Simulation summary

antiperovskite Ti3InC (Pm-3m), r2SCAN structure / PBEsol + Boltzmann transport with a constant mean free path (remark: the same calculation in r2SCAN missed its lab check) / ordinary R_H at 295 K (low-field limit, negative if electron-like) 2.16 ×10⁻¹⁰ m³/C
cubic Pt3O4 (#223), r2SCAN-relaxed structure / PBEsol + Boltzmann transport with a constant relaxation time (remark: the same calculation in r2SCAN missed its lab check on Hall coefficients for a constant mean free path) / ordinary R_H at 295 K (low-field limit, negative if electron-like) 1.78 ×10⁻¹⁰ m³/C
rhombohedral Zn3Au6Sr2 (#167), r2SCAN-relaxed structure / r²SCAN with spin–orbit coupling + Boltzmann transport with a constant mean free path (remark: the same calculation in r2SCAN missed its lab check; the mean Hall coefficient's sign depends on the scattering that is assumed) / initial slope dρ_H/dB of the ordinary Hall resistivity for B ∥ a at 295 K (negative if electron-like) -2.00 ×10⁻¹⁰ m³/C / 295 K low-field ordinary Hall coefficient (B along c, electrons negative, holes positive) 3.82 ×10⁻¹⁰ m³/C / orientation-averaged normal Hall coefficient at 295 K (low field, negative for n-type conduction) -0.062 ×10⁻¹⁰ m³/C
hexagonal YSi2, r2SCAN-relaxed structure / r²SCAN + Boltzmann transport with a constant mean free path (remark: this method missed its lab check; the lattice has imaginary phonons at 295 K in one or more functionals; the mean Hall coefficient's sign depends on the scattering that is assumed; the bands' parts of the mean Hall coefficient nearly cancel, so unequal scattering could change even its sign) / initial slope dρ_H/dB of the ordinary Hall resistivity for B ∥ a at 295 K (negative if electron-like) -0.304 ×10⁻¹⁰ m³/C / 295 K low-field ordinary Hall coefficient (B along c, electrons negative, holes positive) 0.819 ×10⁻¹⁰ m³/C / orientation-averaged normal Hall coefficient at 295 K (low field, negative for n-type conduction) 0.070 ×10⁻¹⁰ m³/C
hexagonal Ga4YLi (#187), r2SCAN-relaxed structure / LAK + Boltzmann transport with a constant relaxation time (remark: the same calculation in r2SCAN missed its lab check on Hall coefficients for a constant mean free path; the mean Hall coefficient's sign depends on the scattering that is assumed) / initial slope dρ_H/dB of the ordinary Hall resistivity for B ∥ a at 295 K (negative if electron-like) 14.9 ×10⁻¹⁰ m³/C / 295 K low-field ordinary Hall coefficient (B along c, electrons negative, holes positive) 105 ×10⁻¹⁰ m³/C / orientation-averaged normal Hall coefficient at 295 K (low field, negative for n-type conduction) 45.0 ×10⁻¹⁰ m³/C
orthorhombic Sn7La3 (#65), geometry optimized at the r²SCAN level, axis convention a < c < b / HSE06 + Boltzmann transport with a constant relaxation time (remark: the same calculation in r2SCAN missed its lab check on Hall coefficients for a constant mean free path) / initial slope dρ_H/dB of the ordinary Hall resistivity for B ∥ a at 295 K (negative if electron-like) 2.30 ×10⁻¹⁰ m³/C / low-field ordinary Hall constant at 295 K for a field applied along the b direction (positive if hole-like) -5.39 ×10⁻¹⁰ m³/C / 295 K low-field ordinary Hall coefficient (B along c, electrons negative, holes positive) 11.0 ×10⁻¹⁰ m³/C / orientation-averaged normal Hall coefficient at 295 K (low field, negative for n-type conduction) 2.63 ×10⁻¹⁰ m³/C
orthorhombic AuY (#63), geometry optimized at the r²SCAN level, axis convention a < c < b / r²SCAN + Boltzmann transport with a constant mean free path (remark: this method missed its lab check; the mean Hall coefficient's sign depends on the scattering that is assumed; the bands' parts of the mean Hall coefficient nearly cancel, so unequal scattering could change even its sign) / initial slope dρ_H/dB of the ordinary Hall resistivity for B ∥ a at 295 K (negative if electron-like) -2.47 ×10⁻¹⁰ m³/C / low-field ordinary Hall constant at 295 K for a field applied along the b direction (positive if hole-like) 0.161 ×10⁻¹⁰ m³/C / 295 K low-field ordinary Hall coefficient (B along c, electrons negative, holes positive) 1.74 ×10⁻¹⁰ m³/C / orientation-averaged normal Hall coefficient at 295 K (low field, negative for n-type conduction) -0.190 ×10⁻¹⁰ m³/C
orthorhombic GaPd2Y (#62), r2SCAN-relaxed structure, c < b < a / r²SCAN + Boltzmann transport with a constant mean free path (remark: this method missed its lab check) / initial slope dρ_H/dB of the ordinary Hall resistivity for B ∥ a at 295 K (negative if electron-like) 1.46 ×10⁻¹⁰ m³/C / low-field ordinary Hall constant at 295 K for a field applied along the b direction (positive if hole-like) 3.53 ×10⁻¹⁰ m³/C / 295 K low-field ordinary Hall coefficient (B along c, electrons negative, holes positive) 3.79 ×10⁻¹⁰ m³/C / orientation-averaged normal Hall coefficient at 295 K (low field, negative for n-type conduction) 2.93 ×10⁻¹⁰ m³/C
Ni2Lu Laves phase, r2SCAN-relaxed structure / r²SCAN + Boltzmann transport with a constant mean free path (remark: this method missed its lab check; the bands' parts of the mean Hall coefficient nearly cancel, so unequal scattering could change even its sign) / ordinary R_H at 295 K (low-field limit, negative if electron-like) 1.15 ×10⁻¹⁰ m³/C
Fe2P-type Pd2Si, r2SCAN-relaxed structure / r²SCAN with spin–orbit coupling + Boltzmann transport with a constant relaxation time (remark: the same calculation in r2SCAN missed its lab check on Hall coefficients for a constant mean free path; the mean Hall coefficient's sign depends on the scattering that is assumed) / initial slope dρ_H/dB of the ordinary Hall resistivity for B ∥ a at 295 K (negative if electron-like) 2.35 ×10⁻¹⁰ m³/C / 295 K low-field ordinary Hall coefficient (B along c, electrons negative, holes positive) -7.35 ×10⁻¹⁰ m³/C / orientation-averaged normal Hall coefficient at 295 K (low field, negative for n-type conduction) -0.883 ×10⁻¹⁰ m³/C
tetragonal Sn2Ni2La (#139), r2SCAN-relaxed structure / r²SCAN + Boltzmann transport with a constant mean free path (remark: this method missed its lab check) / initial slope dρ_H/dB of the ordinary Hall resistivity for B ∥ a at 295 K (negative if electron-like) 2.51 ×10⁻¹⁰ m³/C / 295 K low-field ordinary Hall coefficient (B along c, electrons negative, holes positive) 0.024 ×10⁻¹⁰ m³/C / orientation-averaged normal Hall coefficient at 295 K (low field, negative for n-type conduction) 1.68 ×10⁻¹⁰ m³/C
tetragonal Pd5Ti3 (#123), r2SCAN-relaxed structure / r²SCAN with spin–orbit coupling + Boltzmann transport with a constant relaxation time (remark: the same calculation in r2SCAN missed its lab check on Hall coefficients for a constant mean free path; the lattice has imaginary phonons at 295 K in one or more functionals; the mean Hall coefficient's sign depends on the scattering that is assumed; so anisotropic that a polycrystal's value can lie far from the mean) / initial slope dρ_H/dB of the ordinary Hall resistivity for B ∥ a at 295 K (negative if electron-like) -3.56 ×10⁻¹⁰ m³/C / 295 K low-field ordinary Hall coefficient (B along c, electrons negative, holes positive) 0.658 ×10⁻¹⁰ m³/C / orientation-averaged normal Hall coefficient at 295 K (low field, negative for n-type conduction) -2.16 ×10⁻¹⁰ m³/C
epsilon-HfH2 (I4/mmm), r2SCAN structure / r²SCAN with spin–orbit coupling + Boltzmann transport with a constant mean free path (remark: the same calculation in r2SCAN missed its lab check) / initial slope dρ_H/dB of the ordinary Hall resistivity for B ∥ a at 295 K (negative if electron-like) -1.29 ×10⁻¹⁰ m³/C / 295 K low-field ordinary Hall coefficient (B along c, electrons negative, holes positive) -11.7 ×10⁻¹⁰ m³/C / orientation-averaged normal Hall coefficient at 295 K (low field, negative for n-type conduction) -4.77 ×10⁻¹⁰ m³/C
cubic RhNb3 (#223), r2SCAN-relaxed structure / PBEsol + Boltzmann transport with a constant mean free path (remark: the same calculation in r2SCAN missed its lab check) / ordinary R_H at 295 K (low-field limit, negative if electron-like) -0.263 ×10⁻¹⁰ m³/C
cubic Ru4BaSb12 (#204), r2SCAN-relaxed structure / HSE06 + Boltzmann transport with a constant mean free path (remark: the same calculation in r2SCAN missed its lab check; the mean Hall coefficient's sign depends on the scattering that is assumed) / ordinary R_H at 295 K (low-field limit, negative if electron-like) 27.5 ×10⁻¹⁰ m³/C
Heusler Ni2HfAl (Fm-3m), r2SCAN structure / LAK + Boltzmann transport with a constant relaxation time (remark: the same calculation in r2SCAN missed its lab check on Hall coefficients for a constant mean free path; the mean Hall coefficient's sign depends on the scattering that is assumed) / ordinary R_H at 295 K (low-field limit, negative if electron-like) 0.245 ×10⁻¹⁰ m³/C
Ba7Al4Ge9 (Fmm2), r2SCAN structure, axes c < a < b / PBEsol + Boltzmann transport with a constant relaxation time (remark: the same calculation in r2SCAN missed its lab check on Hall coefficients for a constant mean free path; so anisotropic that a polycrystal's value can lie far from the mean) / initial slope dρ_H/dB of the ordinary Hall resistivity for B ∥ a at 295 K (negative if electron-like) -5.64 ×10⁻¹⁰ m³/C / low-field ordinary Hall constant at 295 K for a field applied along the b direction (positive if hole-like) -4.49 ×10⁻¹⁰ m³/C / 295 K low-field ordinary Hall coefficient (B along c, electrons negative, holes positive) -23.8 ×10⁻¹⁰ m³/C / orientation-averaged normal Hall coefficient at 295 K (low field, negative for n-type conduction) -11.3 ×10⁻¹⁰ m³/C
HfGa (Pbcm), r2SCAN structure, axes c < b < a / r²SCAN + Boltzmann transport with a constant relaxation time (remark: this method missed its lab check on Hall coefficients for a constant mean free path; so anisotropic that a polycrystal's value can lie far from the mean) / initial slope dρ_H/dB of the ordinary Hall resistivity for B ∥ a at 295 K (negative if electron-like) -5.98 ×10⁻¹⁰ m³/C / low-field ordinary Hall constant at 295 K for a field applied along the b direction (positive if hole-like) 2.75 ×10⁻¹⁰ m³/C / 295 K low-field ordinary Hall coefficient (B along c, electrons negative, holes positive) -3.98 ×10⁻¹⁰ m³/C / orientation-averaged normal Hall coefficient at 295 K (low field, negative for n-type conduction) -2.40 ×10⁻¹⁰ m³/C
SrPdIn (Pnma), r2SCAN structure, axes b < a < c / PBEsol + Boltzmann transport with a constant mean free path (remark: the same calculation in r2SCAN missed its lab check; so anisotropic that a polycrystal's value can lie far from the mean) / initial slope dρ_H/dB of the ordinary Hall resistivity for B ∥ a at 295 K (negative if electron-like) 2.72 ×10⁻¹⁰ m³/C / low-field ordinary Hall constant at 295 K for a field applied along the b direction (positive if hole-like) -4.74 ×10⁻¹⁰ m³/C / 295 K low-field ordinary Hall coefficient (B along c, electrons negative, holes positive) 2.52 ×10⁻¹⁰ m³/C / orientation-averaged normal Hall coefficient at 295 K (low field, negative for n-type conduction) 0.167 ×10⁻¹⁰ m³/C
LuCuSi (P63/mmc), r2SCAN structure / PBEsol + Boltzmann transport with a constant relaxation time (remark: the same calculation in r2SCAN missed its lab check on Hall coefficients for a constant mean free path; the mean Hall coefficient's sign depends on the scattering that is assumed) / initial slope dρ_H/dB of the ordinary Hall resistivity for B ∥ a at 295 K (negative if electron-like) 7.70 ×10⁻¹⁰ m³/C / 295 K low-field ordinary Hall coefficient (B along c, electrons negative, holes positive) 6.96 ×10⁻¹⁰ m³/C / orientation-averaged normal Hall coefficient at 295 K (low field, negative for n-type conduction) 7.46 ×10⁻¹⁰ m³/C
orthorhombic PtZrGe (#62), geometry optimized at the r²SCAN level, axis convention b < a < c / PBEsol + Boltzmann transport with a constant relaxation time (remark: the same calculation in r2SCAN missed its lab check on Hall coefficients for a constant mean free path; its Fermi surface is small, so slight doping could change this greatly) / initial slope dρ_H/dB of the ordinary Hall resistivity for B ∥ a at 295 K (negative if electron-like) -166 ×10⁻¹⁰ m³/C / low-field ordinary Hall constant at 295 K for a field applied along the b direction (positive if hole-like) 36.4 ×10⁻¹⁰ m³/C / 295 K low-field ordinary Hall coefficient (B along c, electrons negative, holes positive) 80.6 ×10⁻¹⁰ m³/C / orientation-averaged normal Hall coefficient at 295 K (low field, negative for n-type conduction) -16.5 ×10⁻¹⁰ m³/C
orthorhombic SnNiSc (#62), geometry optimized at the r²SCAN level, axis convention b < a < c / PBEsol + Boltzmann transport with a constant mean free path (remark: the same calculation in r2SCAN missed its lab check; so anisotropic that a polycrystal's value can lie far from the mean) / initial slope dρ_H/dB of the ordinary Hall resistivity for B ∥ a at 295 K (negative if electron-like) 5.35 ×10⁻¹⁰ m³/C / low-field ordinary Hall constant at 295 K for a field applied along the b direction (positive if hole-like) 1.51 ×10⁻¹⁰ m³/C / 295 K low-field ordinary Hall coefficient (B along c, electrons negative, holes positive) 3.26 ×10⁻¹⁰ m³/C / orientation-averaged normal Hall coefficient at 295 K (low field, negative for n-type conduction) 3.37 ×10⁻¹⁰ m³/C
Hf3Cu4Ge2 (P-62m), r2SCAN structure / r²SCAN + Boltzmann transport with a constant mean free path (remark: this method missed its lab check) / initial slope dρ_H/dB of the ordinary Hall resistivity for B ∥ a at 295 K (negative if electron-like) -6.67 ×10⁻¹⁰ m³/C / 295 K low-field ordinary Hall coefficient (B along c, electrons negative, holes positive) 0.248 ×10⁻¹⁰ m³/C / orientation-averaged normal Hall coefficient at 295 K (low field, negative for n-type conduction) -4.36 ×10⁻¹⁰ m³/C
cubic PdBaSi (#198), r2SCAN-relaxed structure / LAK + Boltzmann transport with a constant relaxation time (remark: the same calculation in r2SCAN missed its lab check on Hall coefficients for a constant mean free path) / ordinary R_H at 295 K (low-field limit, negative if electron-like) 12.7 ×10⁻¹⁰ m³/C